Simulation summary

## 5-layer stack of InSe in AbbA CaaC AbbA BccB CaaC stacking, stacking notation starts at the bottom, capitals mark anions
r2SCAN+rVV10 results
remark: not checked against measurements
energy of the conduction band bottom at the zone centre with the top-side vacuum level set to zero: -4.574 eV
share of the CBM partial charge density in layer 1 from the bottom: 13 %
share of the CBM partial charge density in layer 2 from the bottom: 21 %
share of the CBM partial charge density in layer 3 from the bottom: 26 %
share of the CBM partial charge density in layer 4 from the bottom: 24 %
share of the CBM partial charge density in layer 5 from the bottom: 15 %